First-principles data

r2SCAN+D3(BJ) gives the (100) Sr2TiO3F2 surface (P4/nmm, tetragonal) (5.6 Å slab) an electron affinity χ of 2.27 eV. HSE12 gives the (100) surface of wurtzite-derived Mg2SbN3 (Cmc21) (10.3 Å film) an electron affinity χ of 2.70 eV. r2SCAN predicts that the (11-20) ordered In0.5Ga0.5O surface (R-3m, rhombohedral) (6.0 Å slab) has an electron affinity χ of 4.35 eV. r2SCAN gives the (010) MgCdZnSe3 surface (Imm2, orthorhombic) (4.2 Å slab) an electron affinity χ of 3.47 eV. BEEF-vdW gives the (110) surface of Sr2HgAsSb (Cmc21) (8.8 Å film) an electron affinity χ of 2.69 eV. HSE06 predicts that the (001) MgIn8 surface (I4/mmm, tetragonal) (7.3 Å slab) (remark: doubtful) has an electron affinity χ of 3.78 eV. BEEF-vdW predicts that the (010) KCNSe surface (P21/c, monoclinic) (3.7 Å slab) has an electron affinity χ of 2.30 eV. r2SCAN+D4 predicts that the (11-20) Cd2Zn2S3Se surface (R3m, rhombohedral) (8.0 Å slab) has an electron affinity χ of 3.91 eV.